Computed values

formula, space group, method, result
CrLaS3, Pnma, r2SCAN shifted to the HSE06 gap, n(0) 3.02; clamped-ion dielectric permittivity ε(∞) 9.12; refractive index n (λ = 589 nm) 3.70; long-wavelength Δn 0.192; birefringence at 589 nm 0.380; threshold energy for direct absorption of 1 per micrometer 1.70 eV
MoCsH2Br8, P-1, r2SCAN+U+rVV10 shifted to the HSE06 gap, n(0) 2.39; clamped-ion dielectric permittivity ε(∞) 5.72; refractive index n (λ = 589 nm) 1.95; long-wavelength Δn 0.236; birefringence at 589 nm 0.667; threshold energy for direct absorption of 1 per micrometer 1.20 eV
CrLiSi2O6 pyroxene, C2/c, r2SCAN+U shifted to the HSE06 gap, n(0) 1.73; clamped-ion dielectric permittivity ε(∞) 2.99; refractive index n (λ = 589 nm) 1.75; long-wavelength Δn 0.007; birefringence at 589 nm 0.008; Abbe number 54
BeLi4F6, Cc, r2SCAN shifted to the HSE06 gap, n(0) 1.34; clamped-ion dielectric permittivity ε(∞) 1.79; refractive index n (λ = 589 nm) 1.34; long-wavelength Δn 0.002; birefringence at 589 nm 0.002; Abbe number 130